Simulation summary

With DFT (PBEsol), we obtain for Fe substituting for Ni in Ni2GeO4 (space group I41/amd) (1 in 8) an energy of substitution of -0.52 eV.

Calculations on C incorporated on the Ge sublattice (C_Ge) (next to 2 Ge and 2 Si) in monoclinic Ge4Si5Sn3 (space group Pm, no. 6) (1/8 substitution) with r2SCAN+SOC (remark: doubtful: it includes the strain energy of another functional's geometry) yield an energy of substitution of 2.94 eV.

Calculations on Pb substituting for Sn in a sheet of Hf2SnSe6 (1 in 4) with DFT (PBEsol) yield an energy of substitution of 0.91 eV.

Calculations on P incorporated on the O sublattice (P_O) (site 3 of 5) in monoclinic MgCrO4 (magnesium chromate) (space group C2/m, no. 12) (1/32 substitution) with MS0 (remark: doubtful: it includes the strain energy of another functional's geometry) yield an energy of substitution of 2.55 eV.

Calculations on Sn incorporated on the S sublattice (Sn_S) (site 1 of 3) in orthorhombic GeS2 (germanium(IV) sulfide) (space group Fdd2, no. 43) (1/24 substitution) with SevenNet-0 (machine-learned potential) yield an energy of substitution of 0.45 eV.

With hybrid DFT (HSE06), we obtain for Ra substituting for K in K2AgCuTe2 (space group P-6m2) (1 in 8) (remark: doubtful: it includes the strain energy of another functional's geometry) an energy of substitution of 0.32 eV.

Calculations on Cu substituting for Ge in Sc2CoAl4Ge2 (space group I4/mmm) (1 in 8) with DFT (LDA) (remark: doubtful: it includes the strain energy of another functional's geometry) yield an energy of substitution of 1.14 eV.

Calculations on vanadium incorporated on the Ti sublattice (site 1 of 3) in trigonal C4Si2TaTi5 (space group P-3m1, no. 164) (1/20 substitution) with DFT (PBEsol) yield an energy of substitution of 0.58 eV.

With r2SCAN+rVV10, we obtain for Pb incorporated on the Al sublattice (Pb_Al) (site 1 of 3) in orthorhombic Al8CoHf2 (space group Cmmm, no. 65) (1/24 substitution) an energy of substitution of 1.95 eV.

With AM05, we obtain for In incorporated on the Ga sublattice (In_Ga) (site 3 of 4) in rhombohedral Ga3PSb2 (space group R3, no. 146) (1/24 substitution) (remark: doubtful: it includes the strain energy of another functional's geometry) an energy of substitution of 0.43 eV.

Calculations on P incorporated on the B sublattice (P_B) in tetragonal B2GeIr5Mg2 (space group P4/mbm, no. 127) (1/8 substitution) with DFT (PBEsol) (remark: doubtful) yield an energy of substitution of 1.00 eV.

With hybrid DFT (HSE06), we obtain for Ni incorporated on the Pt sublattice (Ni_Pt) (next to 6 Y) in cubic Ga4Pt13Y6 (space group Im-3m, no. 229) (1/26 substitution) an energy of substitution of 2.17 eV.

With DFT (PBEsol), we obtain for La incorporated on the Sr sublattice (La_Sr) (14-fold site) in tetragonal Mg2Sr3 (space group P4/mbm, no. 127) (1/24 substitution) an energy of substitution of 0.57 eV.

With rVV10, we obtain for As incorporated on the S sublattice (As_S) (site 3 of 5) in trigonal NbS5Te3W3 (space group P3m1, no. 156) (1/15 substitution) an energy of substitution of 1.54 eV.

With MACE-MPA-0 (machine-learned potential), we obtain for Au incorporated on the Cu sublattice (Au_Cu) in tetragonal As4CuLa2Ni3 (space group P-4m2, no. 115) (1/4 substitution) an energy of substitution of 0.26 eV.

With DFT (r2SCAN), we obtain for Fe incorporated on the vanadium sublattice (Fe_V) in Cr3Si-type AuV3 (1/24 substitution) (remark: doubtful) an energy of substitution of -0.20 eV.